DFT results

Task: estimate the DFT (r2SCAN) result for Ti2Ni2Ga (Immm).
Answer: average imaginary part of the interband relative permittivity (800–2500 nm) 38